{"compound": "Rb2TlInBr4", "space_group": "P2/m", "method": "r2SCAN", "m_e* [m₀]": 0.45}
{"compound": "NaYSeTe", "space_group": "R3m", "method": "mTASK", "m_e* [m₀]": 0.52}
{"compound": "RbZnP (rubidium zinc phosphide)", "space_group": "P-6m2", "method": "TASK", "m_e* [m₀]": 0.65}
{"compound": "SnAs2Te4", "space_group": "R-3m", "method": "r²SCAN+rVV10", "remark": "doubtful: the gap is so narrow that the bands may be inverted", "m_e* [m₀]": 0.05}
{"compound": "Pb2HgSSe2", "space_group": "P3m1", "method": "N12", "m_e* [m₀]": 0.12}
{"compound": "RbLuO2 (rubidium lutetium oxide)", "space_group": "P63/mmc", "method": "r2SCAN", "m_e* [m₀]": 0.58}
{"compound": "KSrP", "space_group": "F-43m", "method": "HSE06", "m_e* [m₀]": 0.24}
{"compound": "PbCd2Se2S", "space_group": "Cm", "method": "rev-vdW-DF2", "m_e* [m₀]": 0.43}